First-principles data

With r²SCAN+rVV10, we obtain for PtS2Cl2 (space group C2/m, No. 12) a compression modulus of 40 GPa. Calculations on Mo2GaC (space group P-6m2) with DFT (r2SCAN) yield a compression modulus of 225 GPa. With DFT (r2SCAN), we obtain for Y3Mg2Zn2 (space group C2/m) a compression modulus of 51 GPa. With DFT (r2SCAN), we obtain for Hf3As2 (space group Pnma, No. 62) a compression modulus of 143 GPa. Calculations on InSr2 (space group Pnma, No. 62) with DFT (r2SCAN) yield a compression modulus of 22 GPa. With DFT (r2SCAN), we obtain for Ca3GeS4 (space group Pmm2, No. 25) a compression modulus of 58 GPa. With r²SCAN+U, we obtain for NdFe3B4O12 (space group R32, No. 155) a compression modulus of 178 GPa. With DFT (r2SCAN), we obtain for TiTaB4 (space group Immm) a compression modulus of 291 GPa. With DFT (r2SCAN), we obtain for Hf7Ca2O16 (space group R-3, No. 148) a compression modulus of 195 GPa. With DFT (r2SCAN), we obtain for Pt2La3Ge3 (space group Cmcm, No. 63) a compression modulus of 84 GPa. With DFT (r2SCAN), we obtain for Ga5CuS8 (space group C2, No. 5) a compression modulus of 52 GPa. With DFT (r2SCAN), we obtain for Ca5GeSi2 (space group I4/mcm) a compression modulus of 43 GPa. With DFT (r2SCAN), we obtain for Mg5In2Sn2 (space group C2/m) a compression modulus of 46 GPa. Calculations on AlInZnS4 (space group I-4, No. 82) with DFT (r2SCAN) yield a compression modulus of 45 GPa. Calculations on Ga7Sr8 (space group P213, No. 198) with DFT (r2SCAN) yield a compression modulus of 31 GPa. With DFT (r2SCAN), we obtain for YbHg (space group Pm-3m) a compression modulus of 54 GPa. With DFT (r2SCAN), we obtain for CdAu3 (space group I4/mmm, No. 139) a compression modulus of 131 GPa. With DFT (r2SCAN), we obtain for Mg3Rh3Ga (space group Cmmm) a compression modulus of 106 GPa. Calculations on Ni5Si3 (space group P63/mcm, No. 193) with DFT (r2SCAN) yield a compression modulus of 188 GPa. With DFT (r2SCAN), we obtain for InZn2Pd9 (space group P4/mmm, No. 123) a compression modulus of 167 GPa. Calculations on In3CuCa2 (space group Cm, No. 8) with DFT (r2SCAN) yield a compression modulus of 50 GPa. With DFT (r2SCAN), we obtain for PtPd3Mo2 (space group Pmm2, No. 25) a compression modulus of 254 GPa. Calculations on Ti4La3BaO12 (space group P1, No. 1) with r²SCAN+U yield a compression modulus of 165 GPa. With DFT (r2SCAN), we obtain for OsNdSi3 (space group I4mm, No. 107) a compression modulus of 129 GPa. With DFT (r2SCAN), we obtain for In6Dy11Si4 (space group I4/mmm, No. 139) a compression modulus of 72 GPa. With DFT (r2SCAN), we obtain for BaSrZn2O2Te2 (space group P3m1) a compression modulus of 49 GPa. With r²SCAN+rVV10, we obtain for In2MgTe4 (space group I-4, No. 82) a compression modulus of 28 GPa. Calculations on Pt8As (space group I4/mmm, No. 139) with DFT (r2SCAN) yield a compression modulus of 247 GPa. With DFT (r2SCAN), we obtain for Zn9Ru2La3 (space group Immm, No. 71) a compression modulus of 73 GPa. Calculations on Y6P2Te3S (space group C2/m, No. 12) with r²SCAN+rVV10 yield a compression modulus of 79 GPa. With DFT (r2SCAN), we obtain for Ti6C5O (space group C2/m) a compression modulus of 258 GPa. Calculations on PtRh6Co (space group C2/m, No. 12) with DFT (r2SCAN) yield a compression modulus of 261 GPa.